Within r2SCAN with HSE06 band edges, HfNi₂Ga on a CdTe (001) substrate (remark: this method failed its lab check) is found to have a ΦBn of 0.48 eV and a ΦBp of 0.77 eV.